DFT results

compound & symmetry & case & theory & result \\
\hline
ZrMo2WTe8 & Pm & - & rVV10 & formation energy -0.22 eV per atom \\
V2CdO6 & C2/m & (010) surface plane, 3.6-Å-thick slab & PBE+D2 & ionization energy 7.26 eV \\